Calculated properties

Crystal	Symmetry	Case	Functional	Remark	Energy of substitution [eV]
Cd2SSe	No. 160	point defect F(S), substitution level 1/7	SevenNet-0 (machine-learned potential)	-	-1.6
shandite Ni3Sn2S2	-	point defect Se(S), substitution level 1/8	PET-MAD-S 1.6 (machine-learned potential)	-	0.5
Ge7Si3	No. 8	point defect As(Ge) (site 1 of 7), substitution level 1/21	revPBE	doubtful: it includes the strain energy of another functional's geometry	0.5
Ga3BP3Sb	No. 25	point defect Si(P) (site 3 of 3), substitution level 1/12	DFT (r2SCAN)	-	0.6
Zr3CN2	I4/mmm	B substituting for N, 1 in 10	WC	doubtful: it includes the strain energy of another functional's geometry	3.1
hafnium(IV) oxide	No. 29	point defect Nb(Hf), substitution level 1/8	PET-OMat-S (machine-learned potential)	-	3.8
Zn3Al5	P2/m	Ga substituting for Zn (next to 8 Al and 4 Zn), 1 in 12	DFT-PBEsol	doubtful	0.0
LaCuOS	P4/nmm	Se substituting for S, 1 in 8	AM05	doubtful: it includes the strain energy of another functional's geometry	0.2